DFT results

crystal	space group	method	result
Y2Ag3SnTe6	C2/m	r2SCAN+rVV10	field gradient Vzz (Y) -0.82 ×10²¹ V/m²; field gradient's asymmetry (Y) 0.87; field gradient Vzz (Sn) 4.92 ×10²¹ V/m²; field gradient's asymmetry (Sn) 0.23
K2NaTlO3	P2_1/c	r²SCAN	energy above hull 1 meV/atom; cohesive energy 3.18 eV/atom; density 4.49 g/cm³; formation energy with spin-orbit coupling -1.261 eV/atom
PdUCl6	C2/m	r2SCAN+rVV10	band centre from the valence band top (filled shells, Cl 3p) -3.29 eV
La4Au3O4Cl	Amm2	r²SCAN	volume 21 Å³ per atom
Rb3TbDy2O6	C2/m	r2SCAN shifted to the HSE06 gap	refractive index at long wavelengths 1.83; electronic permittivity 3.36; refractive index at 589 nm 1.86; birefringence at long wavelengths 0.064; birefringence at 589 nm 0.069; Abbe number 41
RbLi6TaO6	R-3m	r²SCAN	electron density of states mass 5.8 m_e; effective density of conduction states at 300 K 3.5e+20 per cm³; distance to the next conduction band 0.16 eV; hole mass 2.0 m_e; hole density of states mass 2.1 m_e; effective density of valence states at 300 K 7.9e+19 per cm³
Y4TeSe2S	P2/m	r²SCAN	permittivity at 633 nm (ε1) -6.1; permittivity at 633 nm (ε2) 8.4
ZnSc6Se5	C2/m	r²SCAN	absorption of a small sphere in water (400 to 700 nm) 27 μm²/μm³; absorption of a small sphere in water (700 to 1350 nm) 9.0 μm²/μm³
Cs4AcO4	C2/m	HSE06	computed band gap 1.0 eV
Rb3Ac3PuS8	R-3m	r2SCAN+rVV10	field gradient Vzz (Rb) -4.13 ×10²¹ V/m²; field gradient's asymmetry (Rb) 0.14; quadrupole coupling size (Rb) 13.3 MHz; highest NQR line (Rb) 6.69 MHz; field gradient Vzz (Ac) 21.9 ×10²¹ V/m²; field gradient's asymmetry (Ac) 0.32
cubic hafnium oxide	Fm-3m	r²SCAN	mean Bader charge (Hf) 2.77 e; mean Bader charge (O) -1.39 e
Au3Bi	R-3m	r²SCAN	volume 21 Å³ per atom